Computed values

intermetallic NiCu₂ (001) surface [I4/mmm, #139], 15.8 Å thick
functional: DFT (PBEsol)
remark: doubtful
electronic DOS in a window of about ±0.2 eV centered on the Fermi energy: 0.679 states/eV per atom